DFT results

| compound | symmetry | case | functional | remark | result |
|---|---|---|---|---|---|
| GaInO<sub>4</sub>Zn | R3m, rhombohedral | niobium dopant on an indium site (NbIn) | DD-RSH-CAM | - | emission linewidth at 300 K for hole capture by the +1 charge state 0.71 eV |
| monoclinic ZrO2 | P21/c | Ni on Zr's site | HSE06 | this method missed its lab check on levels | emission linewidth at 300 K for electron capture by the -1 charge state 0.74 eV |
| N<sub>2</sub>OSi<sub>2</sub> | Cmc2<sub>1</sub>, orthorhombic | aluminum dopant on a silicon site (AlSi) | DD-RSH-CAM | a lower state may be missing; this method missed its lab check on levels | emission linewidth at 300 K for electron capture by the 0 charge state 0.85 eV |
| AsGa | - | oxygen dopant on an arsenic site (OAs) | DD-RSH-CAM | a charge may not be stable; this method missed its lab check on levels | emission linewidth at 300 K for hole capture by the 0 charge state 0.35 eV |
| SeZn | - | arsenic dopant on a selenium site (AsSe) | DD-RSH-CAM | a lower state may be missing; this method missed its lab check on levels | emission linewidth at 300 K for electron capture by the 0 charge state 0.37 eV |
| alpha-Al2O3 | R-3c | Cu on Al's site | DD-RSH-CAM | this method missed its lab check on levels | emission linewidth at 300 K for electron capture by the 0 charge state 0.87 eV |
| ordered In<sub>0.75</sub>Al<sub>0.25</sub>As | P-43m, cubic | tantalum dopant on an indium site (TaIn), an ordered alloy | HSE06 | - | emission linewidth at 300 K for electron capture by the +2 charge state 0.18 eV |
| ordered Hf<sub>0.5</sub>Zr<sub>0.5</sub>O<sub>2</sub> | P2<sub>1</sub>, monoclinic | chromium dopant on a hafnium site (CrHf), an ordered alloy | HSE06 | this method missed its lab check on levels | emission linewidth at 300 K for electron capture by the 0 charge state 0.78 eV |